LiCrSe$_2$, slab model of the (11-20) surface, around 7 Å thick, {110} surface in the parent cubic setting by HSEsol → net magnetic moment μ 0.8 μB/atom
Hf2Ni3Cu4 (C2/m), (001) surface, 6.0 Å film by r²SCAN → density of electronic states g(E) within roughly 0.2 eV on either side of the Fermi level 0.774 states/eV per atom
UCo (I213), (110) surface, 4.4 Å film by PBEsol → largest local magnetic moment (spin contribution) 0.943 μB
TiRhCuAl (F-43m), neutral V$_\text{Cu}$, supercell size: 32 atoms, reference: pure elements by LDA (remark: doubtful: it includes the strain energy of another functional's geometry) → formation energy 0.9 eV
InPd$_2$SnBi (C2/m) by PET-OMat-S (machine-learned potential) → Hill-averaged shear modulus G$_H$ 20.88 GPa, E$_{Hill}$ 57.47 GPa, ν (Hill average) 0.376, polycrystalline P-wave velocity 3.347 km/s, aggregate shear-wave velocity V$_S$ 1.492 km/s, θ$_D$ from the mean sound velocity 175.7 K
HgSb$_2$ (P-3m1), neutral V$_\text{Hg}$, 27-atom supercell by r²SCAN → mean radial shift ⟨Δr⟩ of the defect's first neighbours (negative if inward) 0.036 Å, displacement d$_{max}$ of the most displaced host atom 0.038 Å
La$_2$YO$_3$ (P-3m1), neutral V$_\text{La}$, 24-atom supercell by r²SCAN → density of electronic states g(E) within roughly 0.4 eV on either side of the Fermi level 0.366 states/eV per atom
La$_3$Pd$_2$Au$_3$ (Cmcm) by PBEsol → bulk modulus B 86 GPa
Hf2Ni2Ga (P4/mbm), (101) surface, 11.8 Å film by HSE06 (remark: doubtful: it includes the strain energy of another functional's geometry) → surface energy 2.1 J m-2
MgV$_2$O$_5$ (Cmcm), Cu$_\text{V}$, 1/12 substitution by r²SCAN → calculated widest gap in the density of states around E$_F$ 0.468 eV, calculated gap between the highest occupied and lowest unoccupied levels 0.019 eV
ZrNi$_4$Cu (F-43m), Pd$_\text{Ni}$, 1/16 substitution by HSE12 → density of electronic states g(E) within roughly 0.4 eV on either side of the Fermi level 0.354 states/eV per atom
CaRh$_2$Si$_2$ (I4/mmm), Al$_\text{Si}$, 1/10 substitution by optB86b-vdW → density of electronic states g(E) within roughly 0.4 eV on either side of the Fermi level 0.358 states/eV per atom